Simulation summary

Formula	Symmetry	Case	Theory	Remark	Result
Sr4As2O	-	(100) thin film, ≈7-Å-thick layer, indices in the ordered crystal's lattice basis	DFT (PBE)	-	unit-cell parameter a 4.872 Å; cell length b 16.44 Å; mean nearest-neighbor separation 2.753 Å; thickness t measured between outermost atomic centres 5.355 Å
ordered Sn0.5Ge0.5S	Pmc2_1, #26	two-dimensional crystal, 1 ML	r²SCAN+rVV10	doubtful: it includes the strain energy of another functional's geometry	formation energy from the elements -0.30 eV atom⁻¹
bcc Mo	-	substitutional chromium atom (Cr(Mo)), substituted fraction x = 1/32	MACE-MPA-0 (machine-learned potential)	-	substitution energy E_sub 0.30 eV
CdSe	Fm-3m	neutral Se vacancy, 32-atom cell, Cd-rich	PET-OMAD-S (machine-learned potential)	-	E_form 0.79 eV
WMoSe2Te2	P-6m2, #187	neutral lithium interstitial defect (Li(i)), 24-atom supercell	rev-vdW-DF2	-	max. displacement of host atoms 0.104 Å
TaNb3C2N2	Pm, #6	-	DFT (PBEsol)	-	unit-cell parameter a 5.160 Å; cell length b 2.979 Å; cell length c 5.697 Å; ∠(a, c) of the conventional cell 90.08 °
Hf3ZrP4I4	P3m1, #156	-	MACE-MPA-0+D3(BJ) (machine-learned potential)	-	GH 13.73 GPa; Hill-averaged Young's modulus 35.61 GPa; C11 113.5 GPa; C12 36.17 GPa; C13 7.82 GPa; C33 21.81 GPa
SnGe6C	P3m1, #156	antimony-for-tin substitution (Sb(Sn)), substituted fraction x = 1/4	PBE+D3	doubtful: it includes the strain energy of another functional's geometry	substitution energy E_sub 0.93 eV